## cubic ScZrPd<sub>6</sub> in Fm-3m
DFT-PBEsol results
phonon-limited resistivity along the most conductive direction at 300 K, including spin-orbit coupling: 6.96 μΩ·cm
resistivity anisotropy ρ<sub>max</sub>/ρ<sub>min</sub> with SOC: 1.00
Ziman electron-phonon resistivity at 77 K with SOC: 1.02 μΩ·cm
temperature coefficient of the phonon-limited resistivity at 300 K with spin-orbit coupling: 0.364 % per K
electron transport lifetime τ<sub>tr</sub> at 300 K (Drude model, SOC included): 47.6 fs
Drude plasma frequency ω<sub>p</sub> from PBEsol with SOC: 3.85 eV

## tetragonal Ta<sub>2</sub>NbRe<sub>2</sub> in I4/mmm
DFT-PBEsol results
phonon-limited resistivity along the most conductive direction at 300 K, including spin-orbit coupling: 4.31 μΩ·cm
resistivity anisotropy ρ<sub>max</sub>/ρ<sub>min</sub> with SOC: 1.87
Ziman electron-phonon resistivity at 77 K with SOC: 0.68 μΩ·cm
temperature coefficient of the phonon-limited resistivity at 300 K with spin-orbit coupling: 0.370 % per K
electron transport lifetime τ<sub>tr</sub> at 300 K (Drude model, SOC included): 37.2 fs
Drude plasma frequency ω<sub>p</sub> from PBEsol with SOC: 5.08 eV

## rhombohedral CsAu<sub>2</sub>In<sub>3</sub> in R-3m
DFT-PBEsol results
phonon-limited resistivity along the most conductive direction at 300 K, including spin-orbit coupling: 19.44 μΩ·cm
resistivity anisotropy ρ<sub>max</sub>/ρ<sub>min</sub> with SOC: 45.94
Ziman electron-phonon resistivity at 77 K with SOC: 6.35 μΩ·cm
temperature coefficient of the phonon-limited resistivity at 300 K with spin-orbit coupling: 0.341 % per K
electron transport lifetime τ<sub>tr</sub> at 300 K (Drude model, SOC included): 13.0 fs
Drude plasma frequency ω<sub>p</sub> from PBEsol with SOC: 3.61 eV

## tetragonal PdAu in I4<sub>1</sub>/amd
DFT-PBEsol results
phonon-limited resistivity along the most conductive direction at 300 K, including spin-orbit coupling: 4.27 μΩ·cm
resistivity anisotropy ρ<sub>max</sub>/ρ<sub>min</sub> with SOC: 1.13
Ziman electron-phonon resistivity at 77 K with SOC: 0.80 μΩ·cm
temperature coefficient of the phonon-limited resistivity at 300 K with spin-orbit coupling: 0.352 % per K
electron transport lifetime τ<sub>tr</sub> at 300 K (Drude model, SOC included): 43.2 fs
Drude plasma frequency ω<sub>p</sub> from PBEsol with SOC: 5.05 eV